formula  space group  functional  result
TaZrSi2  Pmc21  r²SCAN  DOS near EF (about ±0.2 eV) 0.412 states/eV per atom
alpha-Zr  P63/mmc  optB88-vdW  lowest optical-branch frequency at the BZ center (negative for an imaginary mode) 61.93 cm⁻¹